Simulation summary

rev-vdW-DF2 gives subsurface F interstitial at the Si-terminated (112) surface of tetragonal WSi2 (1.2 F atoms/nm², most stable site 2.15 to 4.3 Å deep) (remark: metastable, as a structure with a displaced host atom lies lower) a height h of F above the top atoms of the bare surface of -5.06 angstrom, a shortest F–Si distance of 1.82 angstrom, a shortest F–W distance of 2.16 angstrom and a partial charge on F from Bader analysis of -0.92 e.

TASK predicts that missing O atom near the interface of a SiO2 film on Si(111) (2.5 Å into the amorphous SiO2 from interface 2, at a site bonded to 2 Si) (remark: one site in one model; one charge is only metastable; the same calculation in HSE06 missed its lab check) has a Fermi energy relative to the Si VBM at which charge states +2 and 0 are equally stable of -1.32 eV.

r2SCAN+rVV10 predicts that the reaction HfI4 → HfI3* + I* on amorphous TiO2 surface with an OH density of 4.1 nm⁻² (1.46 nm² cell) (remark: not checked against measurements; one patch of a glass that a learned potential made; other bonds change too) has a reaction energy with the products still adsorbed, referenced to the separated reactants of -1.72 eV.

PBEsol on rescaled r2SCAN geometries gives an isolated 0.57 nm thick (001) slab of tantalum phosphide (I4_1md) (4 atomic layers, unlike faces with the top one Ta-terminated) (remark: functionals differ widely on its moments) a max. site magnetic moment of 0.27 μB, a minimum local magnetic moment (negative if antiparallel to the largest) of 0.00 μB and a summed site magnetic moments Σm_i per 4-atom cell of 0.31 μB.

rev-vdW-DF2 gives the reaction TiCpCl3* → TiCpCl2* + Cl* on Si-terminated C49-TiSi2(021) (axes a < c < b) (remark: this method missed its lab check; DFT didn't follow the whole path) a forward activation barrier from the adsorbed reactant of 0.15 eV and an apparent activation barrier, referenced to the gas-phase reactant of -0.35 eV.

r2SCAN predicts that O at an interstitial site in amorphous In-Zn oxide (In:Zn = 5:1 at. ratio) (at a site where it rests at charge 0 as a peroxide ion, with O bonded to Zn at 1.98 Å, Zn at 2.05 Å, In at 2.22 Å, and O bonded to Zn at 2.01 Å, In at 2.42 Å, In at 2.44 Å) (remark: a learned potential made the glass; not checked against measurements, and a related check on crystals missed; a single hole may be bound too weakly; one site in one model) has a (0/1-) defect level below the bottom of the conduction band of -0.04 eV and a (0/1-) defect level above the top of the valence band of 0.91 eV.

r2SCAN+rVV10 gives the reaction Mg* + 2 F* + Sn(acac)2(g) → Mg vacancy + MgF(acac)(g) + SnF(acac)(g) at a top Mg atom (originally bonded to 5 F) on MgF2(110) facet (1.58 nm² cell) (remark: this method missed its lab check on which materials etch) a total reaction energy per atom removed of 5.10 eV.

ωB97X-D3(BJ) predicts that gaseous Hf(CH2Ph)Cl3⁻ (doublet, rearranged, anion of: (benzyl)trichlorohafnium) has a Hirshfeld charge on Hf of 0.52 e, a minimum Hirshfeld charge on a single Cl atom of -0.32 e, a most positive chlorine Hirshfeld atomic charge of -0.27 e, an unpaired spin population on hafnium from Hirshfeld analysis of 0.34, a min. Hirshfeld spin on one Cl atom of 0.02 and a highest Hirshfeld spin population among the chlorine atoms of 0.03.

PBE0-D3(BJ) on r2SCAN+rVV10 geometries predicts that the reaction Si-N + H2O → Si-OH + H-N of one molecule with one Si-N bond in amorphous SiOCN with 11% H (modelled as Si40O40N18C10H14) (at one 1.76 Å bond picked as typical, with the attacked Si bonded to 2 O and 2 N, and the leaving N to 3 Si at angles of 119° and 124° to the bond) (remark: the same calculation in r2SCAN+rVV10 missed its lab check on reaction energies; the glass is a bond-switching model; includes a lasting rearrangement of the glass) has a ΔEr with respect to the isolated gas molecule and the empty glass host (exothermic if < 0) of 0.38 eV.

LC-ωPBE-D3(BJ)/SMD//B3LYP-D4 with no outer waters gives the aqueous conversion of [Cu(NH2OH)(H2O)3]⁺ (roughly seesaw, singlet, ligand bound by 1 amine N, protonated at O on N) to [Cu(NH2OH)(H2O)]⁺ (linear, singlet, ligand bound by 1 amine N, protonated at O on N) (balanced by liquid water; ligand, in any protonation state: hydroxylamine) (remark: not checked against measurements) a ΔG° at 25 °C of -8.6 kJ/mol.

optB88-vdW//rev-vdW-DF2 gives the reaction Ir(Cp)* → Ir* + (Cp)* on Si-terminated IrSi(011) (axes b < a < c) (remark: this method puts whole depositions too far uphill) a reaction energy with each species adsorbed separately of 1.18 eV.

rev-vdW-DF2//r2SCAN+rVV10 gives the reaction HCl(g) → Cl(surface) + 1/2 H2(g) on Ru(0001), with a quarter layer of O in hcp hollows (2×2), after adsorbing 7.9 Cl per nm² (1.01 nm² cell) (remark: r2SCAN+rVV10 missed its lab check) a coverage-averaged reaction energy, 0 → this coverage of -1.01 eV.